Simulation summary

Within r²SCAN, Ga3In2AsP4 [Imm2] is found to have a ΔEf of -0.43 eV atom⁻¹.

Within rev-vdW-DF2, Mg3Cd2ZnTe6 [P-4m2] (remark: doubtful: it includes the strain energy of another functional's geometry) is found to have a ΔEf of -0.63 eV atom⁻¹.

ordered Mg0.2Cd0.8Te [I-4m2] was studied in WC, where its ΔEf equals -0.41 eV atom⁻¹.

MgCd2F6 [P-31m] was studied in r²SCAN, where its ΔEf equals -2.85 eV atom⁻¹.

Within r²SCAN+D3(BJ)-ATM, strontium tin fluoride (SrSnF6) [P312] is found to have a ΔEf of -3.33 eV atom⁻¹.

Within optPBE-vdW, hafnium tungsten carbide (HfWC) [P31m] is found to have a ΔEf of -0.46 eV atom⁻¹.

Within MACE-MPA-0 (machine-learned potential), K2GeMoN4 [I-4] is found to have a ΔEf of -0.37 eV atom⁻¹.

Within vdW-DF3-opt1, CaIrRuSn2 [I-4m2] is found to have a ΔEf of -0.30 eV atom⁻¹.

CuCsClI [Cmcm] was studied in BEEF-vdW, where its ΔEf equals -1.22 eV atom⁻¹.

Pt2Ni2AgIrAl6 [I4mm] was studied in PET-OMat-S (machine-learned potential), where its ΔEf equals -0.68 eV atom⁻¹.

Within GGA-PBEsol, indium gallium arsenide (In5GaAs6) [P3m1] is found to have a ΔEf of -0.19 eV atom⁻¹.

BaRuRhP2 [I-4m2] was studied in r²SCAN-L, where its ΔEf equals -1.04 eV atom⁻¹.

NiB2 [Pmmn] was studied in LDA (remark: doubtful: it includes the strain energy of another functional's geometry), where its ΔEf equals -0.01 eV atom⁻¹.

Pb4SSe2Te [P4/mmm] was studied in LDA (remark: doubtful: it includes the strain energy of another functional's geometry), where its ΔEf equals -0.45 eV atom⁻¹.

the Ti-Mo-Co compound Ti3MoCo2 [Fmm2] was studied in HSE06 (remark: doubtful: it includes the strain energy of another functional's geometry), where its ΔEf equals 0.03 eV atom⁻¹.

Within TM, yttrium gallium oxide (Y3Ga5O4) [C2] (remark: doubtful: it includes the strain energy of another functional's geometry) is found to have a ΔEf of -1.62 eV atom⁻¹.